DFT results

We ran PBEsol on r²SCAN geometries on the Si primary knock-on atom (PKA) in Si (Fd-3m) (single 14.3 eV recoil event, 4 Si nearest neighbours, 144-atom supercell at 0 K, initial velocity ~3° from [110] and 37° from the vector to one of those neighbours, aimed to miss the Si atom 3.8 Å ahead by 0.2 Å) (remark: not checked against measurements) and found that its max. PE over trajectory frames (perfect lattice taken as zero) is 10.42 eV.
When the Si primary knock-on atom (PKA) in CSi (P63mc) (4H polytype, single trajectory of a 24.8 eV PKA on one of the inequivalent sites, coordinated by 4 C, 192-atom supercell at 0 K, recoil direction about 3° from [10-10] and 17° from the direction to a bonded neighbor, impact parameter 0.5 Å with the C atom 1.8 Å ahead) is calculated with HSE06 on r²SCAN geometries (remark: not checked against measurements), the max. PE over trajectory frames (perfect lattice taken as zero) is 21.86 eV.